formula  system  theory  remark  ⁶⁷Zn NMR quadrupolar coupling parameter C_Q [MHz]
amorphous In-Ga-Zn-O (In:Ga:Zn = 1:1:4)  Zn atom (bonded to 4 O at 1.99 to 2.05 Å), defect-free, quenched sample 6  LAK on r2SCAN geometries  such values missed their lab check; a learned potential made the glass  35.3
amorphous In-Ga-Zn-O (In:Ga:Zn = 3:2:1)  Zn atom (bonded to 4 O at 1.96 to 2.05 Å), defect-free, quenched sample 6  LAK on r2SCAN geometries  such values missed their lab check; a learned potential made the glass  14.6